DFT results

formula	symmetry	case	functional	remark	result
NaLi2F3	P2/m	-	DFT (PBEsol)	-	distance from sodium to the closest atom in its first coordination shell 2.159 Å; longest Na–neighbour distance in the first coordination sphere 2.197 Å
Na2TaNbO6	R3	+1.5% uniaxial strain along [0001]	DFT (PBE)	doubtful	distance from sodium to the closest atom in its first coordination shell 2.457 Å
Na4ZrCO6	C2	-	DFT (PBE)	-	distance from sodium to the closest atom in its first coordination shell 2.222 Å; longest Na–neighbour distance in the first coordination sphere 2.545 Å
NaCrSe2	C2/m	-	DFT (PBE)	not the ground state	distance from sodium to the closest atom in its first coordination shell 2.994 Å; longest Na–neighbour distance in the first coordination sphere 2.996 Å